At the HSE03 level, orthorhombic Zr2AuCu (space group Cmmm) shows a calculated band gap of 0.00 eV.